the Bethe-Salpeter equation for an X-ray absorption spectrum (on r2SCAN's bands) predicts that trigonal phosphoryl fluoride (POF$_3$) in P-3m1 has a cross-section at the first peak of the P K edge by the Bethe-Salpeter equation of 1.261 Mb.